Calculated properties

Crystal & Symmetry & Functional & Remark & Result \\
\hline
LuIn₂N₃ (lutetium indium nitride) & Immm & MACE-MPA-0 (machine-learned potential) & - & shear modulus (Hill average) 100.4 GPa; Young's modulus (Hill average) 250.9 GPa; Poisson's ratio (Hill average) 0.250; longitudinal speed of sound in a polycrystal 5.620 km/s; transverse speed of sound in a polycrystal 3.245 km/s; elastic Debye temperature 456.5 K \\
Ga₅AlAs₅Sb & P3m1 & DFT-PBEsol & doubtful & shear modulus (Hill average) 28.14 GPa; Young's modulus (Hill average) 73.80 GPa; elastic constant C11 100.0 GPa; elastic constant C12 60.45 GPa; elastic constant C13 31.69 GPa; elastic constant C33 139.8 GPa \\
YBi₂ intermetallic & Cmce & PET-MAD-S 1.6 (machine-learned potential) & - & shear modulus (Hill average) 24.03 GPa; Young's modulus (Hill average) 62.98 GPa \\
Au3Zn & Pm-3m & PET-OMAD-S (machine-learned potential) & - & shear modulus (Hill average) 23.44 GPa; Young's modulus (Hill average) 66.86 GPa; elastic constant C11 175.0 GPa; elastic constant C12 139.2 GPa; elastic constant C44 28.07 GPa; Poisson's ratio (Hill average) 0.426 \\